First-principles data

According to DFT (r2SCAN), hexagonal Bi3 Th5 (P63/mcm) has a cell length a of 9.576 Å, a cell parameter along the c axis of 6.494 Å, a crystallographic density Dx of 11.51 g/cm^3 and an avg. NN distance rNN of 3.247 Å.